According to r2SCAN meta-GGA, an O atom (bonded to 2 In and 1 Zn; 3.71 Å from the defect) at an O vacancy (charge 0; the missing O was bonded to 2 In and 1 Zn; nearest metals In at 1.7 Å, In at 2.0 Å, Zn at 2.6 Å, Ga at 3.4 Å and Ga at 3.7 Å) in amorphous InGaZnO4 (remark: such values missed their lab check; a learned potential made the glass) has a ¹⁷O quadrupolar coupling constant C_Q of 5.01 MHz and a η_Q of 0.39.